Calculated properties

- reaction Si3H8* → SiH3SiH2* + SiH3* on Si-terminated tetragonal WSi2(112) precovered with 6.4 Br per nm², 1.24 nm² cell: r2SCAN+rVV10//rev-vdW-DF2 (remark: the same calculation in rev-vdW-DF2 missed its lab check on clean surfaces' barriers; the surface itself rearranges; the layer has a lower arrangement that the search missed; the layer rearranges into a higher form than its reference, and a lower one may exist; DFT didn't follow the whole path) E_a from the adsorbed reactant 1.69 eV
- reaction Al(N(CH3)2)2(Me-amd)* → Al(N(CH3)2)2* + Me-amd* on Al/Cu-terminated η2-CuAl(001) (axes b < c < a), Me-amd: N,N'-dimethylacetamidinate: rev-vdW-DF2 (remark: this method missed its lab check; the barrier may be too low, as DFT didn't follow the whole path) E_a from the adsorbed reactant 0.87 eV, energy of the activated complex relative to the reactant in the gas phase -2.18 eV
- the reaction SiHCH3* → SiCH3* + H* on Si/Ti-terminated C54-TiSi2(131) (axes a < b < c): rev-vdW-DF2 (remark: this method missed its lab check) E_a from the adsorbed reactant 0.32 eV
- dissociation of adsorbed cyclo[CH2CH2CH2CHCH] into cyclo[CH2CH2CHCHCH]* and H* on Al/Ru-terminated RuAl(110): optB88-vdW//rev-vdW-DF2 (remark: the same calculation in rev-vdW-DF2 missed its lab check) E_a from the adsorbed reactant 0.38 eV, energy of the activated complex relative to the reactant in the gas phase -0.95 eV
- elementary step HCOOH* → HCO* + OH* on Ru(0001) at an O precoverage of 5.9 nm⁻², 1.02 nm² cell: optB88-vdW//rev-vdW-DF2 (remark: the same calculation in rev-vdW-DF2 missed its lab check on clean surfaces' barriers; the barrier may be too high, as the path starts above the reactants' lowest state) E_a from the adsorbed reactant 0.86 eV, E_TS − E(separately adsorbed products) 0.71 eV, transition-state energy relative to that on the clean surface, both referenced to the gas phase 0.42 eV
- dissociation AlCl3* → AlCl2* + Cl* on the mixed Al/Ni-terminated NiAl(110) surface precovered with 2.4 dmap per nm², 1.64 nm² cell, dmap: 1-dimethylamino-2-propoxide: r2SCAN+rVV10//rev-vdW-DF2 (remark: the same calculation in rev-vdW-DF2 missed its lab check on clean surfaces' barriers; the layer has a lower arrangement that the search missed; the saddle has no imaginary mode on a rigid slab; the layer rearranges into a higher form than its reference, and a lower one may exist) E_a from the adsorbed reactant 0.07 eV
- the reaction SiH3Cl* → SiH3* + Cl* on Si-terminated CoSi2(111) precovered with 9.9 Cl per nm², 1.12 nm² cell: rev-vdW-DF2 (remark: this method missed its lab check on clean surfaces' barriers; the surface itself rearranges; the layer has a lower arrangement that the search missed; the saddle has no imaginary mode on a rigid slab; the layer rearranges into a higher form than its reference, and a lower one may exist; may include a further rebuilding of the surface; DFT didn't follow the whole path) E_a from the adsorbed reactant 3.56 eV
- SiH3Cl* → SiH3* + Cl* step on Si-terminated NiSi2(111) at a PF3 precoverage of 1.7 nm⁻², 1.15 nm² cell: rev-vdW-DF2 (remark: this method missed its lab check on clean surfaces' barriers; only an estimate, as no saddle converged) E_a from the adsorbed reactant 0.43 eV, transition-state energy relative to that on the clean surface, both referenced to the gas phase -0.14 eV
- reaction Sc(Me-amd)3* → Sc(CH3NC(CH3)NCH2)(Me-amd)2* + H* on Al/Sc-terminated Al3Sc(111) precovered with 6.9 CH3 per nm², 2.03 nm² cell, Me-amd: N,N'-dimethylacetamidinate: rev-vdW-DF2 (remark: this method missed its lab check on clean surfaces' barriers) E_a from the adsorbed reactant 1.50 eV, energy of the activated complex relative to the reactant in the gas phase 0.63 eV
- cleavage of CH3CNCH3* into CH3CNCH2* and H* on the Al/Cu-terminated (101) surface of θ-phase CuAl2: rev-vdW-DF2 (remark: this method missed its lab check) E_a from the adsorbed reactant 1.05 eV
- surface reaction SiH3I_ads → SiH3_ads + I_ads on NiSi(010) terminated by both Ni and Si atoms (axis convention b < a < c): rev-vdW-DF2 (remark: this method missed its lab check; it probably has a faster way to split) E_a from the adsorbed reactant 0.03 eV, energy of the activated complex relative to the reactant in the gas phase -1.14 eV
- CF3C(O)2CHC(CF3)O* → hfac* + O* on Ir(100), hfac: hexafluoroacetylacetonate: RPBE//rev-vdW-DF2 E_a from the adsorbed reactant 0.35 eV